DFT results

* Ti4In, thin (010)-oriented layer, ~8 Å slab cut parallel to {001} of the tetragonal parent structure, with Tl occupying the outermost In sites: HSE06 magnetic moment 0.55 μ_B/atom
* CaCu4P2 (#166), Si at the P position (Si_{P}), site fraction 1/8: LDA N(E) within ~0.4 eV of E_F 0.220 states/eV per atom
* Co2Cu2Al (#139): EAM (force field) bulk modulus B_0 94 GPa
* Sc3Ga2N5 (Immm), (010) surface, 4.4 Å film: HISS IP 4.92 eV
* Fe3Sn (P63/mmc), (10-10) surface, 4.6 Å film: PBEsol+DMFT largest local d moment surviving at long times in the paramagnet 2.159 μ_B, max. instantaneous d moment 2.535 μ_B
* Co3Pt4Cu(110) (#123), slab thickness = 7.6 Å: optB88-vdW N(E) within ~0.2 eV of E_F 1.307 states/eV per atom, degree of spin polarisation around E_F -61.29 %, largest local spin magnetic moment μ_spin 2.040 μ_B
* FeCoNi3 (#160): r²SCAN min. optical phonon freq. at Γ (imag. as negative) 79.27 cm^-1
* tin telluride (#62), free-standing 2D crystal, 2L: r²SCAN IP 4.14 eV
* dipotassium diselenide (#189), Ca at the K position (Ca_{K}) (site 1 of 2), site fraction 1/18: HSE06 (remark: doubtful: it includes the strain energy of another functional's geometry) substitution energy -0.85 eV
* L10 VPt: LDA N(E) within ~0.2 eV of E_F 0.709 states/eV per atom, mean magnitude of the group velocity on the Fermi surface 4.541 10⁵ m/s
* LuScS2Br2 (#25), free-standing 2D crystal, 2L: r²SCAN (remark: doubtful) EA 4.54 eV
* Au6Ag5Sn, thin (010)-oriented layer, film thickness ca. 9 Å, Miller–Bravais indices {11-20} in the underlying hexagonal lattice: r²SCAN vacuum work function 4.41 eV
* MnFeSi2 (#4): r²SCAN magnetic moment 0.76 μ_B/atom
* NbN (I41md), (110) surface, 5.1 Å film: PBEsol EA 2.92 eV
* HNiOCl(010) (#160), slab thickness = 9.7 Å: r²SCAN (remark: doubtful: the result may have an error that comes from the set-up or the analysis) largest local spin magnetic moment μ_spin 1.657 μ_B
* TlMnAlF6 (#149), S at the F position (S_{F}), site fraction 1/18: r2SCAN+rVV10 substitution energy 4.23 eV